First-principles data

According to r²SCAN+rVV10, the reaction H2O(g) + H* → OH* + H2(g) (exchange with a surface group; the molecule's H atom bonds to the surface group's H atom, and the rest of the molecule stays on the surface) at a surface Al atom on H-covered AlN(0001) surface (three-quarters of the surface atoms H-terminated, A = 1.00 nm² per cell) (remark: the saddle covers only a later part of the step; the saddle may be that of another motion) has a R(H-H) in the transition-state geometry, new bond of 0.77 angstrom, a transition-state interatomic distance of the O–H bond broken in the reaction of 2.76 angstrom, a transition-state interatomic distance of the Al–H bond broken in the reaction of 2.04 angstrom and a lower bound on the imaginary vibrational wavenumber of the transition state of 233 cm⁻¹.